Computed values

monoclinic In6Se5S (#8), two-dimensional crystal, 1 layer; r²SCAN+D3(BJ); cleaving energy 0.25 J/m2
monoclinic HfZrS3Te (#8), two-dimensional crystal, 5 layers; rVV10; cleaving energy 0.37 J/m2